## an isolated pair of neutral Co and Cd atoms, lowest electronic state found
scalar-relativistic r2SCAN results
excitation energy from the lowest to the next electron configuration found at 1.3 Å: 0.36 eV
excitation energy from the lowest to the next electron configuration found at 1.4 Å: 0.19 eV
excitation energy from the lowest to the next electron configuration found at 1.5 Å: 0.13 eV
excitation energy from the lowest to the next electron configuration found at 1.6 Å: 0.35 eV
excitation energy from the lowest to the next electron configuration found at 1.8 Å: 0.29 eV
excitation energy from the lowest to the next electron configuration found at 2 Å: 0.22 eV

## Te–Re pair (neutral atoms, isolated), in the lowest electronic state located
scalar-relativistic r2SCAN results
excitation energy from the lowest to the next electron configuration found at 2.2 Å: 0.43 eV
excitation energy from the lowest to the next electron configuration found at 2.4 Å: 0.67 eV

## Sc–As pair (neutral atoms, isolated), in the lowest electronic state located
scalar-relativistic r2SCAN results
excitation energy from the lowest to the next electron configuration found at 1 Å: 0.73 eV
excitation energy from the lowest to the next electron configuration found at 1.1 Å: 0.31 eV
excitation energy from the lowest to the next electron configuration found at 1.3 Å: 0.52 eV
excitation energy from the lowest to the next electron configuration found at 1.4 Å: 0.36 eV
excitation energy from the lowest to the next electron configuration found at 1.6 Å: 0.13 eV
excitation energy from the lowest to the next electron configuration found at 1.8 Å: 0.35 eV

## C–Tl pair (neutral atoms, isolated), in the lowest electronic state located
scalar-relativistic r2SCAN results
excitation energy from the lowest to the next electron configuration found at 0.5 Å: 0.52 eV
excitation energy from the lowest to the next electron configuration found at 1.5 Å: 0.89 eV
excitation energy from the lowest to the next electron configuration found at 1.6 Å: 0.32 eV
excitation energy from the lowest to the next electron configuration found at 1.8 Å: 0.59 eV